r2SCAN meta-GGA gives a S substitutional on Cu (S<sub>Cu</sub>) in theta-CuAl<sub>2</sub> (remark: not checked against measurements) a P<sub>min</sub>, lowest principal value of the elastic dipole tensor P<sub>ij</sub> (P > 0 for expansion) of 3.7 eV, a second-largest principal component of the elastic dipole tensor (positive if the defect expands the lattice) of 7.5 eV and a highest principal component of the elastic dipole tensor, P<sub>max</sub> (positive for expansion of the host) of 9.2 eV.
r2SCAN+rVV10 on rescaled rev-vdW-DF2 geometries predicts that W_Ni in δ-Ni<sub>2</sub>Si(100) (Ni-terminated, 0.7 Å below the surface) (lattice constants ordered b < a < c) (remark: the same calculation in rev-vdW-DF2 missed its lab check on pure metals) has a segregation energy relative to the equivalent site 3.8 Å below the surface (negative if this site is favored) of 0.34 eV.
HSE06 hybrid DFT predicts that an O vacancy with 2 La in place of 2 Hf beside it near the interface of monoclinic HfO2(001) on amorphous SiO2 (0.7 Å from interface 1 in m-HfO<sub>2</sub>) (remark: one site in one model) has a total spin moment in charge state +2 of 0.00 μB.
r2SCAN on HSE06 geometries predicts that Al on Ti's site in anatase TiO2 (I41/amd) (charge 0, spin 1/2, about Cs symmetry, nucleus: O with 2 Ti at 1.88 to 2.00 Å and 1 Al at 1.89 Å, 2.65 Å from the atom with the most spin, mean of 2 alike) (remark: a lower, rearranged state exists) has a ¹⁷O quadrupolar coupling constant C<sub>Q</sub> of -1.04 MHz and a net spin within the atom's Voronoi cell of 0.048 electrons.